When interstitial H in amorphous In-Sn-Zn oxide (In:Sn:Zn = 1:1:1) (charge +1, as a hydroxyl whose O is bonded to Zn at 1.93 Å, Sn at 1.99 Å, with the next O 1.54 Å from H) is calculated with DFT (r2SCAN) (remark: a learned potential made the glass; this method's wavenumbers just missed their lab check), the ν_O-H (harmonic) is 2945 cm-1, the interatomic distance of the O–H bond is 1.002 Å and the Q_B(H) is 0.64 e.
We ran G₀W₀@r2SCAN + r2SCAN relaxation energies on silver incorporated on the hafnium sublattice in ordered Hf0.5Zr0.5O2 [P2_1, No. 4] (atomically ordered alloy) (remark: less sure for a partly filled d or f shell; the host's gap may be too narrow; not converged with the cell's size; not checked against measurements) and found that its E(0/−) - E_VBM is 1.12 eV, its E(−/2−) - E_VBM is 1.90 eV and its E(2−/3−) - E_VBM is 2.95 eV.
We ran optB86b-vdW on r2SCAN geometries on vacancy-mediated calcium diffusion in RhSi [Pnma, No. 62] (Si-substitutional, in a pair with V_Si, axes chosen so that c > a > b) (remark: not checked against measurements; an upper bound; activation energies built on it missed their lab check) and found that its migration energy along [010] is 1.93 eV, its upper bound on the 3D migration barrier is 2.61 eV and its energy of the highest solute–vacancy exchange transition state above the lowest-energy solute–vacancy pair is 0.56 eV.
We ran HISS on O vacancy close to the Si(111)/SiO2 interface (2.4 Å into the a-SiO2 layer from interface 1, bonded to 2 Si, E_F at E_V(Si), reference: O2 molecules) (remark: one site in one model; the carrier is trapped on other atoms nearby; its rebonding leaves an atom further out short of a bond; not checked against measurements) and found that its E^f (q = +1) is 6.15 eV.
When Mg on B's site in BN [F-43m] (charge +1, 2 unpaired electrons) is calculated with r2SCAN + T-matrix (remark: not checked against measurements; the defect's scattering is probably a little low; a charged defect's resonance can depend on the cell's size; leaves out scattering by the defect's spin or reorientation; rough, as its spin state depends on the k-points; sensitive to a small gap between the defect's levels), the lowest phonon scattering resonance frequency (sharp or broad) from phase-shift analysis is 8.7 THz.
We ran LDA on r2SCAN+rVV10 geometries on a wurtzite Ga0.67Sc0.33N(0001) capacitor with short-circuited Mo(110) electrodes (8-cation-plane film, ordering with zigzag chains of the rarer cation, bcc Mo electrodes strained to the film lattice, single-domain polarization) (remark: the same calculation in r2SCAN+rVV10 missed its lab check; the electrode is strained by up to 5.2%; an interface reacted; includes any change in the interface's bonding) and found that its electron barrier change ΔΦ_n upon polarization switching (away from the electrode minus toward it) is -0.10 eV.
When the gas-phase insertion pathway from SiH(CH3)3 + SiCl2 to CH3SiH(CH3)SiCl2CH3 is calculated with ωB97M-V//ωB97X-D3(BJ) (remark: this method missed its lab check on activation energies), the ΔH‡(298 K) relative to separated reactants on the singlet surface is 105.9 kJ mol⁻¹.
When (CH3)2NNH2* dissociation to N(CH3)2* + NH2* on Rh(111) with 1.9 acac/nm² preadsorbed (1.57 nm² cell, acac: acetylacetonate) is calculated with RPBE//rev-vdW-DF2 (remark: the clean surface's cell may differ in width), the coverage-induced shift of the transition-state energy from its clean-surface value, both relative to the gas phase is 0.49 eV.
We ran DFT (r2SCAN) on an O atom (bonded to 3 In and 1 Zn; 3.92 Å from the defect) at an O vacancy holding two H (charge 0; as two H on metals; the missing O was bonded to 1 In and 2 Zn; nearest metals Zn at 2.0 Å, In at 2.0 Å, Zn at 2.3 Å, In at 3.2 Å and Ga at 3.5 Å) in a-InGaZnO (In:Ga:Zn = 3:1:2) (remark: not checked against measurements; a learned potential made the glass; with the core hole its sign may differ) and found that its initial-state contribution to the O 1s binding energy shift from the average over O atoms in the defect-free film is -0.37 eV and its initial-state chemical shift of the O 1s XPS binding energy from the same atom's defect-free value is 0.03 eV.
When scandium incorporated on the gallium sublattice neighboring lithium incorporated on the gallium sublattice in wurtzite GaN (Cs geometry, charge q = -2) is calculated with HSE06 at r2SCAN's lattice, the average distance between the defect Li atom and 4 neighboring N atoms is 2.033 Å.
When host O atom near the interface of a-Al2O3 on a-In3GaZn2O8 (2.0 Å into the amorphous Al2O3 from interface 1, total charge +1, reaction: O-H → H on another O, sought towards the channel's middle) is calculated with HISS (remark: one path at one site in one model; not checked against measurements), the forward energy barrier is 1.22 eV, the reverse energy barrier is 1.64 eV and the total-energy change from initial to final state is -0.41 eV.
When an O atom (bonded to 1 In, 1 Ga and 2 Zn; 3.15 Å from the defect) at an O vacancy holding one H (charge -1; as H on metal; the missing O was bonded to 2 In and 1 Ga; nearest metals In at 1.9 Å, Ga at 1.9 Å, In at 2.4 Å, Zn at 2.6 Å and Zn at 3.3 Å) in amorphous In-Ga-Zn oxide (In:Ga:Zn = 2:1:3) is calculated with DFT (r2SCAN) (remark: such values missed their lab check; a learned potential made the glass; it may ionize in a larger cell; metals trap two of the electrons, and in HSE06 such forms are almost never as stable as charge +1), the ¹⁷O quadrupole coupling constant (C_Q) is -2.87 MHz and the quadrupole asymmetry parameter η is 0.68.